Simulation summary

r²SCAN run on NiRuSc2 in Fm-3m finished: density of states within about 0.4 eV of the Fermi level = 0.418 states/eV per atom
LDA run on Mo3S3Te5V in P1, Ta_Mo center (site 1 of 3), 1 out of 6 finished: density of states within about 0.4 eV of the Fermi level = 0.485 states/eV per atom
PBEsol run on Al3LaPt4 in R-3m, Zn_Al center (8-fold site), 1 out of 21 finished: density of states within about 0.4 eV of the Fermi level = 0.314 states/eV per atom
PBEsol run on RhRu4Sc5 in P4/mmm, Nb_Sc center (site 2 of 3), 1 out of 20 finished: density of states within about 0.4 eV of the Fermi level = 0.716 states/eV per atom
MS-PBEl run on S2Se2TaW, V_S^{0} center (next to 2 Ta and 1 W) in a sheet, 36 atoms/cell (remark: doubtful: the average over energy may be far from the value at the Fermi level itself, and can even change the other way) finished: density of states within about 0.4 eV of the Fermi level = 0.360 states/eV per atom
HSE12s run on 1T-ZrTe2 in P-3m1, K substituting for Zr, 1 in 9 finished: density of states within about 0.4 eV of the Fermi level = 0.311 states/eV per atom
LDA run on CoGeSiZr in R3m, As_Si center, 25% As substitution finished: density of states within about 0.4 eV of the Fermi level = 0.540 states/eV per atom
r2SCAN+rVV10 run on Bi2S6Ta3 in P63/mcm, Fe_Bi center, 1 out of 8 finished: density of states within about 0.4 eV of the Fermi level = 0.336 states/eV per atom, spin polarisation near the Fermi level = -5.29 %, net spin moment of the cell = 2.318 μB, largest spin moment on one atom = 2.568 μB
PBEsol run on θ-NTa in P-6m2, Mo_Ta center, 1 out of 18 finished: density of states within about 0.4 eV of the Fermi level = 0.084 states/eV per atom
r2SCAN+rVV10 run on SV2 in P4/nmm finished: density of states within about 0.4 eV of the Fermi level = 0.664 states/eV per atom
HISS run on TiAl2 in I41/amd, V substituting for Ti, 1 in 8 finished: density of states within about 0.4 eV of the Fermi level = 0.340 states/eV per atom
PBEsol run on La4Mg3Zn in P4/mmm, V_Mg^{0} center (8-fold site), 32 atoms/cell finished: density of states within about 0.4 eV of the Fermi level = 1.072 states/eV per atom
optB88-vdW run on S3SeTaW in Cm, Sb_Ta center, 25% Sb substitution finished: density of states within about 0.4 eV of the Fermi level = 0.291 states/eV per atom
MS1 run on Heusler Co2MnSi, Au_Si center, 12.5% Au substitution finished: density of states within about 0.4 eV of the Fermi level = 0.398 states/eV per atom, spin polarisation near the Fermi level = 51.19 %, net spin moment of the cell = 37.21 μB, largest spin moment on one atom = 3.081 μB
HSEsol run on BiIn10Sn4 in I4/m, V_In^{0} center (10-fold site), 30 atoms/cell (remark: doubtful) finished: density of states within about 0.4 eV of the Fermi level = 0.332 states/eV per atom
HSE06 run on OScZr3 in Pm-3m finished: density of states within about 0.4 eV of the Fermi level = 0.701 states/eV per atom
r2SCAN+SOC run on Al3Y4Zn3 in Amm2 finished: density of states within about 0.4 eV of the Fermi level = 0.634 states/eV per atom
mBEEF run on AlIn2N2P in C2 finished: density of states within about 0.4 eV of the Fermi level = 0.074 states/eV per atom
PBEsol run on Sc3ZrO6 in P21/m finished: density of states within about 0.4 eV of the Fermi level = 0.120 states/eV per atom
HSE06 run on O6Sr2TaZr in Fm-3m finished: density of states within about 0.4 eV of the Fermi level = 0.167 states/eV per atom, shear modulus (Hill average) = 84.49 GPa, Young's modulus (Hill average) = 219.7 GPa, elastic constant C11 = 371.6 GPa, elastic constant C12 = 88.97 GPa, elastic constant C44 = 59.07 GPa
vdW-DF2 run on Ti4NbAl5 in Cm finished: density of states within about 0.4 eV of the Fermi level = 0.801 states/eV per atom
HSE06+D3(BJ) run on Pt2S2SeTe in Cm, neutral S vacancy (site 2 of 4), 36-atom cell finished: density of states within about 0.4 eV of the Fermi level = 0.154 states/eV per atom
r2SCAN+rVV10 run on 4Hc-TaSe2 in P63mc, Ge substituting for Se (site 2 of 4), 4.17% Ge finished: density of states within about 0.4 eV of the Fermi level = 0.628 states/eV per atom
TPSS run on B2Ti3 in P4/mbm finished: density of states within about 0.4 eV of the Fermi level = 0.967 states/eV per atom
rev-vdW-DF2 run on Ba8Pt5 in Amm2 finished: density of states within about 0.4 eV of the Fermi level = 0.599 states/eV per atom
HISS run on CHf4N3 in C2/m, V_Hf^{0} center (site 4 of 4), 48 atoms/cell finished: density of states within about 0.4 eV of the Fermi level = 0.187 states/eV per atom
PBEsol run on Al2Cu7Pd2Sn in Imm2 finished: density of states within about 0.4 eV of the Fermi level = 0.338 states/eV per atom, energy of mixing from Pd2Cu7Sn3 and Pd2Cu7Al3 in the Imm2 structure = 6.509 meV/atom
r2SCAN+D3(BJ) run on CaCuGe2SiSr in Fmmm, Ge_i^{0} center, 24 atoms/cell finished: density of states within about 0.4 eV of the Fermi level = 0.248 states/eV per atom
rMS-RPBEl run on LaN2 in I4/mmm finished: density of states within about 0.4 eV of the Fermi level = 0.572 states/eV per atom
HISS run on Nb2S7SeSn2 in P3m1 finished: density of states within about 0.4 eV of the Fermi level = 0.273 states/eV per atom
r2SCAN+rVV10 run on Au2Cu4PdSn5 in P3m1, Mn_Cu center (site 1 of 4), 1 out of 12 finished: density of states within about 0.4 eV of the Fermi level = 0.401 states/eV per atom, spin polarisation near the Fermi level = -2.27 %, largest spin moment on one atom = 3.610 μB
r²SCAN run on AlPd6Sn2 in P-62m, Zn_Sn center, 16.7% Zn substitution finished: density of states within about 0.4 eV of the Fermi level = 0.371 states/eV per atom